* ZnSnAsP in I212121, Mn on Sn's site, in the growth that favours it most: r²SCAN with HSE06 band edges (remark: further charges may be stable) defect formation energy at mid-gap 1.20 eV
* foordite tin niobate, antimony atom occupying a tin lattice site, at the allowed chemical potentials that minimize its formation energy: r²SCAN with HSE06 band edges (remark: further charges may be stable) defect formation energy at mid-gap -0.18 eV
* sapphire (aluminum oxide), iron atom occupying an aluminum lattice site, at the allowed chemical potentials that minimize its formation energy: r²SCAN with HSE06 band edges defect formation energy at mid-gap 0.58 eV
* YF3 (yttrium trifluoride) in #176, titanium atom occupying an yttrium lattice site, at the allowed chemical potentials that minimize its formation energy: r²SCAN with HSE06 band edges (remark: further charges may be stable) defect formation energy at mid-gap 1.21 eV
* BaNbSbO6 in #163, lanthanum atom occupying a barium lattice site, at the allowed chemical potentials that minimize its formation energy: r²SCAN with HSE06 band edges defect formation energy at mid-gap -0.53 eV
* YAG (yttrium aluminum garnet) in #230, iron atom occupying an yttrium lattice site, at the allowed chemical potentials that minimize its formation energy: r²SCAN with HSE06 band edges defect formation energy at mid-gap 1.38 eV
* BaCuSeF in #129, oxygen atom occupying a fluorine lattice site, at the allowed chemical potentials that minimize its formation energy: r²SCAN with HSE06 band edges defect formation energy at mid-gap -0.51 eV
* Sb2O3 (antimony(III) oxide) in #56, nitrogen atom occupying an oxygen lattice site, 8e site at (0.15, 0.06, 0.86), most favorable growth conditions for the defect: r²SCAN with HSE06 band edges defect formation energy at mid-gap 2.00 eV
* beta-silicon nitride, yttrium atom occupying a silicon lattice site, at the allowed chemical potentials that minimize its formation energy: r²SCAN with HSE06 band edges defect formation energy at mid-gap 3.24 eV
* ZrW2O8 (zirconium tungstate) in #198, niobium atom occupying a zirconium lattice site, at the allowed chemical potentials that minimize its formation energy: r²SCAN with HSE06 band edges defect formation energy at mid-gap -0.37 eV
* dolomite-type BaTi(BO3)2 in R-3, interstitial Ti, in the growth that favours it most: r²SCAN with HSE06 band edges (remark: further charges may be stable; The perfect crystal gains by a distortion that a defect or a carrier set off in another calculation, so it is probably unstable at 0 K, and these numbers are for the undistorted form) defect formation energy at mid-gap -1.31 eV
* Ba5V3O12F in P63/m, Mo on V's site, in the growth that favours it most: r²SCAN with HSE06 band edges defect formation energy at mid-gap -0.96 eV
* hexagonal antiperovskite Ba3SbN in P63/mmc, La on Ba's site, in the growth that favours it most: r²SCAN+rVV10 with HSE06 band edges (remark: further charges may be stable) defect formation energy at mid-gap -0.09 eV
* alpha-GeTe in R3m, Mn on Ge's site, in the growth that favours it most: r²SCAN+rVV10 with HSE06 band edges defect formation energy at mid-gap 0.38 eV
* monazite-type lanthanum vanadate, chromium atom occupying a vanadium lattice site, at the allowed chemical potentials that minimize its formation energy: r²SCAN with HSE06 band edges defect formation energy at mid-gap -0.29 eV
* BaAl2Ge2O8 in #15, antimony atom occupying a germanium lattice site, Wyckoff position 8f (0.08, 0.37, 0.52), at the chemical potential limit most favorable to the defect: r²SCAN with HSE06 band edges defect formation energy at mid-gap 1.20 eV
* Mg6TiO8 in #225, aluminum atom occupying a titanium lattice site, at the allowed chemical potentials that minimize its formation energy: r²SCAN with HSE06 band edges (remark: further charges may be stable) defect formation energy at mid-gap 0.06 eV
* Lu2WO6 in #19, lutetium self-interstitial, at the allowed chemical potentials that minimize its formation energy: r²SCAN with HSE06 band edges (remark: further charges may be stable) defect formation energy at mid-gap 0.08 eV
* SrSnS3 in Pnma, Mn on Sn's site, in the growth that favours it most: r²SCAN with HSE06 band edges (remark: further charges may be stable) defect formation energy at mid-gap 0.62 eV
* Zn4V2O9 in P21, Mo on V's site, site 2a at 0.04 0.7 0.56, in the growth that favours it most: r²SCAN with HSE06 band edges (remark: further charges may be stable) defect formation energy at mid-gap -0.38 eV
* Cs3LiTi7O16 in P1, Nb on Ti's site, site 1a at 0.28 0.4 0.37, in the growth that favours it most: r²SCAN with HSE06 band edges defect formation energy at mid-gap -1.26 eV
* pseudowollastonite-type BaGeO3 in C2/c, La on Ba's site, site 8f at 0.09 0.24 0.5, in the growth that favours it most: r²SCAN with HSE06 band edges defect formation energy at mid-gap -0.36 eV
* Tb3ONSe2 in C2/m, F on Se's site, site 4i at 0.21 0 0.15, in the growth that favours it most: r²SCAN with HSE06 band edges (remark: further charges may be stable) defect formation energy at mid-gap 0.16 eV
* wurtsalt ZnZrN2, niobium atom occupying a zirconium lattice site, chemical potentials set by the host's decomposition products: r²SCAN with HSE06 band edges (remark: further charges may be stable) defect formation energy at mid-gap 0.42 eV